Computed values

MoPd5Ag2 (I4/mmm) was studied in r2SCAN, where its average volume per atom equals 15.5 Å^3/atom.
Within r2SCAN+SOC, the (010) face of Au-Ga-Sn compound Au3GaSn (P21/m) (8.4 Å thick layer) (remark: doubtful: it includes the strain energy of another functional's geometry) is found to have a γ_surf of 0.74 J m⁻².